a substrate-free Hf0.5Zr0.5O2 film 6 cation layers thick, cut parallel to the (-111) plane of the monoclinic P21/c crystal (Hf/Zr alternate-plane ordering, clean, 2 Dy-for-Hf substitution and 1 V_O per 44 Å² surface unit cell, dopants in the surface cation plane) was studied in one-shot HSE06 on r2SCAN+rVV10 orbitals and geometries (remark: not checked against measurements; the k-mesh can miss a band edge; 4f levels left out), where its ionisation energy (face near the dopants) equals 6.49 eV, its ionisation energy (far face) equals 7.59 eV, its electron affinity (face near the dopants) equals 1.50 eV, its electron affinity (far face) equals 2.60 eV and its computed band gap (counting any surface states) equals 4.99 eV.

Within r2SCAN+rVV10, a freestanding (110)-oriented rutile GeO2 (P42/mnm) film 6 cation layers thick (2×1 surface cell, unpassivated surfaces, 2 Al_Ge and 1 V_O per 36 Å² supercell, dopants in the central layers of the slab) (remark: not checked against measurements; the k-mesh can miss a band edge) is found to have an ionisation energy (face with the higher vacuum level) of 8.19 eV, an ionisation energy (face with the lower vacuum level) of 8.14 eV, an electron affinity (face with the higher vacuum level) of 6.07 eV, an electron affinity (face with the lower vacuum level) of 6.02 eV and a computed band gap (counting any surface states) of 2.12 eV.